When a sheet of ordered In₀.₅Ga₀.₅Se₀.₅Te₀.₅ (bilayer, 180° twist, Te on top of In) is calculated with MACE-MPA-0+D3(BJ) (machine-learned potential), the interlayer binding energy of the bilayer is 0.281 J/m².